compound & theory & result \\
\hline
tetragonal SnO2(110) grown on tetragonal GeO2(100) & r2SCAN+rVV10 with HSE06 band edges & hole barrier from SnO2 into GeO2 0.04 eV; electron barrier from GeO2 into SnO2 -0.86 eV \\
R-3m CuAlO2(01-12) on Pnma GeSe(100) & r2SCAN+rVV10 with HSE06 band edges & hole barrier from CuAlO2 into GeSe -0.79 eV; electron barrier from GeSe into CuAlO2 1.38 eV \\
rhombohedral BaTiO3(11-20) grown on orthorhombic ThS2(011) & r2SCAN+rVV10 with HSE06 band edges & hole barrier from BaTiO3 into ThS2 -2.22 eV; electron barrier from ThS2 into BaTiO3 -0.20 eV \\
cubic Si(100) grown on zircon-type NbBO4(110) & r2SCAN+rVV10 with HSE06 band edges & hole barrier from Si into NbBO4 3.31 eV; electron barrier from NbBO4 into Si 0.12 eV \\
monoclinic Ta2O5(100) grown on cubic PbTe(111) & r2SCAN+rVV10 with HSE06 band edges & hole barrier from Ta2O5 into PbTe -4.15 eV \\
cubic CrN(100) grown on tetragonal InGaAs2(001) [zincblende (100)] & r2SCAN+rVV10 with HSE06 band edges & hole barrier from CrN into InGaAs2 -0.69 eV; electron barrier from InGaAs2 into CrN 0.37 eV \\
zircon-type TaBO4(100) grown on cubic Rb2Te(110) & r2SCAN+rVV10 with HSE06 band edges & hole barrier from TaBO4 into Rb2Te -2.39 eV; electron barrier from Rb2Te into TaBO4 0.39 eV \\
rhombohedral Sr2NI(0001) grown on tetragonal Ba2HfS4(110) & r2SCAN+rVV10 with HSE06 band edges & hole barrier from Sr2NI into Ba2HfS4 0.62 eV; electron barrier from Ba2HfS4 into Sr2NI 1.79 eV \\